Simulation summary

[vdW-DF2] EtSH adsorbed on bare Pt(111), coverage 0.94 per nm², intact: min. d(S–Pt), adsorbate S to surface Pt = 2.39 Å